At the PBEsol on HSE06 geometries level, a vacancy on the Si sublattice paired with a Cl atom occupying a C lattice site in 4H-silicon carbide (4H polytype, charge +1, spin 1, on the hexagonal site of Si and the quasi-cubic site of C, about Cs symmetry) shows a net spin on all the C atoms of 1.80 electrons, a net spin on all the Cl atoms of 0.03 electrons and a net spin on all the Si atoms of 0.17 electrons.